Computed values

Compound; Symmetry; Theory; Plasma energy [eV]; Root mean square Fermi speed [×10⁶ m/s]; Coupling weighted logarithmic mean phonon energy [meV]; Coupling weighted root mean square phonon energy [meV]; Lambda times mean square phonon energy [meV²]; Phonon energy below which half of lambda lies [meV]
Ca5Pd2 intermetallic; C2/c, no. 15; DFT (r2SCAN); 2.8; 0.38; 9.7; 13; 35; 9.2
molybdenum silicide Mo5Si3; P6_3/mcm, no. 193; DFT (r2SCAN); 3.3; 0.29; 20; 24; 360; 18